Simulation summary

## Pb₃STe₂ in I4/mmm, (001) biaxial strain, ε = +0.8%
LDA results
calculated energy band gap: 0.31 eV

## Zr₃TiO₈ in Amm2
GW (G0W0@PBE) results
calculated energy band gap: 4.33 eV

## Sn₂Ge₂SSe₃ in Pm, +1.2% uniaxial strain parallel to [100]
PBEsol0 results
calculated energy band gap: 1.74 eV

## Li₂CdZnP₂ in R3m, -1.5% uniaxial strain parallel to [11̄00]
PBE+D3 results
calculated energy band gap: 0.82 eV

## Li₅BiO in F4̄3m, P = 2 GPa
r2SCAN+D4 results
calculated energy band gap: 0.72 eV

## HfMoN in P3m1
GGA-PBEsol results
calculated energy band gap: 0.00 eV

## Mg₃Pb₅S₇Se in R3m, (0001) biaxial strain, ε = +1.6%
PBE0 results
calculated energy band gap: 1.32 eV

## TaAs in P-6m2, -1.5% biaxial strain in the (0001) plane
rSCAN results
calculated energy band gap: 0.00 eV